Task: estimate the r²SCAN+rVV10//rev-vdW-DF2 result for a layer of adsorbed dimethylacetamidinate ligands on the Al-terminated (10-11) facet of Ni2Al3 (1.93 nm² cell, Me-amd: N,N'-dimethylacetamidinate) (remark: not checked against measurements).
Answer: Ē_f per adsorbate (θ = 0.5 nm⁻², zero of energy: CH4(g), NH3(g), H2(g)) 2.26 eV, Ē_f per adsorbate (θ = 1.0 nm⁻², zero of energy: CH4(g), NH3(g), H2(g)) 2.29 eV, Ē_f per adsorbate (θ = 1.6 nm⁻², zero of energy: CH4(g), NH3(g), H2(g)) 2.32 eV, Ē_f per adsorbate (θ = 2.1 nm⁻², zero of energy: CH4(g), NH3(g), H2(g)) 2.35 eV, Ē_f per adsorbate (θ = 2.6 nm⁻², zero of energy: CH4(g), NH3(g), H2(g)) 2.44 eV and Ē_f per adsorbate (θ = 3.1 nm⁻², zero of energy: CH4(g), NH3(g), H2(g)) 2.55 eV

Q: What does HISS give for interstitial H near the interface of HfO2 on GaN(0001) (2.4 Å into the GaN from interface 2, the N face, (000-1), of GaN against HfO2, bonded to 1 N at charge +1, bonded to 3 Ga at charge -1) (remark: one site in one model; shallow levels aren't counted; its depth differs with its charge)?
A: The preferred charge state in the p-type limit (Fermi level at the GaN VBM) is 1 e and the stable charge state at the CBM of GaN is -1 e.

Task: estimate the DFT-HSE06 result for a Ga dopant on an In site paired with a Zn dopant on an In site in bixbyite diindium trioxide in Ia-3 (charge 0, spin 1/2, on the In site with 6 O at a mean 2.18 Å and the In site with 6 O at a mean 2.19 Å, about C1 symmetry, nucleus: In with 6 O at 2.13 to 2.27 Å, 4.83 Å from the atom with the most spin) (remark: a lower, rearranged state exists; the isotropic part lacks core polarization).
Answer: smallest-magnitude principal component of the indium-115 hyperfine interaction -25.1 MHz, intermediate-magnitude principal value of the ¹¹⁵In hyperfine tensor -28.5 MHz and largest-magnitude principal component of the indium-115 hyperfine interaction -28.6 MHz

Q: What does DFT-r2SCAN give for a Zn atom (bonded to 5 O; 3.17 Å from the defect) at interstitial H (charge -1; as H on metal; nearest metals In at 1.8 Å, Ga at 1.9 Å, Zn at 2.5 Å, Zn at 3.2 Å and In at 3.3 Å) in amorphous In-Ga-Zn oxide (In:Ga:Zn = 2:1:3) (remark: such values missed their lab check; a learned potential made the glass; usually not the lowest form at this charge; includes a lasting rearrangement of the glass)?
A: The ⁶⁷Zn quadrupole coupling C_Q (eQV_zz/h) is -25.0 MHz and the quadrupolar asymmetry parameter ηQ is 0.66.

Q: What does transition-state theory with Eckart tunneling on r²SCAN-D4//ωB97X-D3(BJ) give for the gas-phase abstraction IrCl(CO)3 + SiCl3 → Ir(CO)3 + SiCl4 (remark: not checked against measurements; overstated, as the saddle lies below the reactants; strong spin-orbit coupling is left out)?
A: The log10 of the bimolecular rate constant in cm³/(molecule·s) at 100 °C (high-pressure limit) is -9.7, the log10 of the bimolecular rate constant in cm³/(molecule·s) at 200 °C (high-pressure limit) is -10.3, the log10 of the bimolecular rate constant in cm³/(molecule·s) at 300 °C (high-pressure limit) is -11.2 and the log10 of the bimolecular rate constant in cm³/(molecule·s) at 400 °C (high-pressure limit) is -11.9.

Q: What does r²SCAN+rVV10//rev-vdW-DF2 give for MoF5 adsorbed on Si-terminated Mo3Si(110) precovered with 5.2 I per nm² (1.35 nm² cell) (remark: the same calculation in rev-vdW-DF2 missed its lab check on clean surfaces)?
A: The energy of adsorption (negative = exothermic) is -2.53 eV.

Task: estimate the CCSD(T)//ωB97X-D3(BJ) result for the gas-phase dissociative electron attachment e⁻ + BCl2(OtBu) → BCl(OtBu)⁻ (as loosely held pieces) + Cl (remark: not checked against measurements).
Answer: 0 K thermochemical limit for the reaction 3.70 eV

Q: What does optB88-vdW//rev-vdW-DF2 give for WF6* → WF5* + F* on Si-terminated tetragonal WSi2(112) with 14.5 preadsorbed Si atoms/nm² (lateral cell area: 1.24 nm²) (remark: the same calculation in rev-vdW-DF2 missed its lab check on clean surfaces' barriers; the search may have missed a lower arrangement of the layer; the saddle is mainly another motion than the bond's breaking)?
A: The TS energy vs. gas-phase reactant is -0.49 eV.